1. amorphous In-Ga-Zn oxide (In:Ga:Zn = 1:4:1), O atom (bonded to 3 In; 3.99 Å from the defect) at an O vacancy holding two H (charge +2; as one H on metal and a hydroxyl; the missing O was bonded to 2 Ga and 1 Zn; nearest metals Ga at 1.8 Å, Ga at 1.9 Å, Zn at 2.6 Å, Ga at 2.9 Å and Ga at 3.7 Å): LAK on r2SCAN geometries (remark: such values missed their lab check; a learned potential made the glass) quadrupole coupling C_Q of ¹⁷O 4.28 MHz